compound; space group; case; theory; energy relative to the unstrained cell [meV/atom]; mean in-plane stress, positive in tension [GPa]
Zr2MnCu; Immm; +1.5% biaxial strain in the (001) plane; MACE-MPA-0 (machine-learned potential); 3.979; 2.446